When Ga4LaPt4Y [P4mm] (+2% equibiaxial strain in (001)) is calculated with PET-OMat-S (machine-learned potential), the cell volume per atom is 19.4 Å³/atom.

We ran DFT-PBE on MnIrNiSn7 [Fmm2] and found that its magnetization M is 0.00 μB/atom.